DFT results

amorphous In-Ga-Zn oxide (In:Ga:Zn = 1:3:6), Zn atom (neighbours O at 1.91, 1.96, 1.98 and 1.99 Å; nearest metal Zn at 2.71 Å; 2.54 Å from the defect) at interstitial H (charge +1; as a hydroxyl; nearest metals Zn at 2.5 Å, Zn at 2.5 Å, Zn at 2.6 Å, Ga at 3.1 Å and In at 3.6 Å) by DFT (r2SCAN) (remark: not checked against measurements; a learned potential made the glass; includes a lasting rearrangement of the glass; without the cell's charged background, about 0.2 eV higher per unit of positive charge; with the core hole its sign may differ) → initial-state Zn 1s binding-energy shift (relative to its element's mean in the defect-free film) 0.56 eV, initial-state Zn 1s binding-energy shift (relative to the same atom without the defect) 0.47 eV
amorphous Ga-Zn oxide (Ga:Zn = 1:5), Zn atom (bonded to 4 O; 3.53 Å from the defect) at an O vacancy holding two H (charge +2; as one H on metal and a hydroxyl; the missing O was bonded to 1 Ga and 3 Zn; nearest metals Ga at 1.7 Å, Zn at 2.1 Å, Zn at 2.1 Å, Zn at 2.3 Å and Zn at 3.4 Å) by DFT (r2SCAN) (remark: not checked against measurements; a learned potential made the glass; without the cell's charged background, about 0.2 eV higher per unit of positive charge; with the core hole its sign may differ) → initial-state Zn 1s binding-energy shift (relative to its element's mean in the defect-free film) 0.21 eV, initial-state Zn 1s binding-energy shift (relative to the same atom without the defect) 0.04 eV
amorphous oxide with a metal composition of In:Ga:Zn = 2:1:3, Zn atom (with a share of the trapped electrons; neighbours O at 2.00, 2.02 and 2.03 Å; nearest metal In at 2.58 Å; 2.36 Å from the defect) at interstitial H (charge -1; as a hydroxyl; nearest metals Zn at 2.4 Å, Ga at 2.4 Å, Zn at 2.4 Å, Zn at 2.7 Å and Ga at 3.1 Å) by DFT (r2SCAN) (remark: not checked against measurements; a learned potential made the glass; it may ionize in a larger cell; metals trap two of the electrons, and in HSE06 such forms are almost never as stable as charge +1; without the cell's charged background, about 0.2 eV higher per unit of positive charge; with the core hole its sign may differ) → initial-state Zn 1s binding-energy shift (relative to its element's mean in the defect-free film) 0.66 eV, initial-state Zn 1s binding-energy shift (relative to the same atom without the defect) 0.74 eV
a-InZnO (In:Zn = 1:5), Zn atom (neighbours O at 1.90, 1.91 and 2.00 Å; nearest metal Zn at 3.03 Å; 2.76 Å from the defect) at an O vacancy (charge +2; the missing O was bonded to 3 In and 1 Zn; nearest metals In at 2.3 Å, In at 2.4 Å, In at 2.7 Å, Zn at 2.8 Å and Zn at 3.2 Å) by DFT (r2SCAN) (remark: not checked against measurements; a learned potential made the glass; without the cell's charged background, about 0.2 eV higher per unit of positive charge; with the core hole its sign may differ) → initial-state Zn 1s binding-energy shift (relative to its element's mean in the defect-free film) 1.07 eV, initial-state Zn 1s binding-energy shift (relative to the same atom without the defect) 0.56 eV
amorphous oxide with a metal composition of In:Ga:Zn = 2:1:2, Zn atom (neighbours O at 1.95, 1.97, 2.03 and 2.07 Å; nearest metal Zn at 2.88 Å; 2.66 Å from the defect) at interstitial H (charge +1; as a hydroxyl; nearest metals In at 2.6 Å, Zn at 2.7 Å, In at 2.7 Å, Ga at 2.7 Å and In at 3.0 Å) by DFT (r2SCAN) (remark: not checked against measurements; a learned potential made the glass; without the cell's charged background, about 0.2 eV higher per unit of positive charge; with the core hole its sign may differ) → initial-state Zn 1s binding-energy shift (relative to its element's mean in the defect-free film) 0.53 eV, initial-state Zn 1s binding-energy shift (relative to the same atom without the defect) 0.50 eV
a-InZnO (In:Zn = 1:2), Zn atom (bonded to 4 O; 3.13 Å from the defect) at an O vacancy holding two H (charge 0; as two H on metals; the missing O was bonded to 1 In and 3 Zn; nearest metals Zn at 1.9 Å, Zn at 2.0 Å, In at 2.1 Å, Zn at 2.7 Å and Zn at 2.9 Å) by DFT (r2SCAN) (remark: not checked against measurements; a learned potential made the glass; with the core hole its sign may differ) → initial-state Zn 1s binding-energy shift (relative to its element's mean in the defect-free film) -0.01 eV, initial-state Zn 1s binding-energy shift (relative to the same atom without the defect) 0.12 eV
a-InZnO (In:Zn = 1:3), Zn atom (bonded to 4 O; 2.41 Å from the defect) at an O vacancy with one H 3.7 Å away (charge -1; as H on metal; the missing O was bonded to 4 Zn; the metals nearest to the vacant site are Zn at 1.3 Å, Zn at 1.7 Å, Zn at 1.7 Å, Zn at 2.8 Å and In at 3.3 Å) by DFT (r2SCAN) (remark: not checked against measurements; a learned potential made the glass; it may ionize in a larger cell; metals trap two of the electrons, and in HSE06 such forms are almost never as stable as charge +1; includes a lasting rearrangement of the glass; without the cell's charged background, about 0.2 eV higher per unit of positive charge; with the core hole its sign may differ) → initial-state Zn 1s binding-energy shift (relative to its element's mean in the defect-free film) 0.02 eV, initial-state Zn 1s binding-energy shift (relative to the same atom without the defect) 0.13 eV
amorphous In-Ga-Zn oxide (In:Ga:Zn = 1:3:2), Zn atom (neighbours O at 1.96, 2.07 and 2.23 Å; H at 1.56 Å; nearest metal Zn at 2.79 Å; 1.56 Å from the defect) at interstitial H (charge -1; as H on metal; nearest metals Zn at 1.6 Å, Ga at 1.9 Å, Ga at 2.7 Å, Zn at 2.7 Å and Zn at 3.6 Å) by DFT (r2SCAN) (remark: not checked against measurements; a learned potential made the glass; usually not the lowest form at this charge; without the cell's charged background, about 0.2 eV higher per unit of positive charge; with the core hole its sign may differ) → initial-state Zn 1s binding-energy shift (relative to its element's mean in the defect-free film) 0.55 eV, initial-state Zn 1s binding-energy shift (relative to the same atom without the defect) -0.11 eV